Simulation summary

| compound | symmetry | system | functional | result |
|---|---|---|---|---|
| W2SeS3 | P63/mmc | - | r2SCAN+D4 | lattice thermal conductivity in r2SCAN with dispersion forces at 300 K in the best direction 75.6 W/(m K) |
| MgSi2As2Br2 | R-3m | temperature: 300 | r2SCAN+rVV10 | lattice thermal conductivity in r2SCAN with dispersion forces at 300 K in the best direction 29.0 W/(m K); mean lattice thermal conductivity with one isotope of each element at 300 K by the Boltzmann equation in r2SCAN 20.04 W/(m K); share of the heat-carrying phonons' scattering that is by four-phonon collisions at 300 K by the Boltzmann equation in r2SCAN 16.0 %; free path beyond which half of the heat is carried at 300 K by the Boltzmann equation in r2SCAN 91.2 nm; lattice thermal conductivity along a at 300 K by the Boltzmann equation in r2SCAN 29.04 W/(m K); lattice thermal conductivity along b at 300 K by the Boltzmann equation in r2SCAN 29.04 W/(m K) |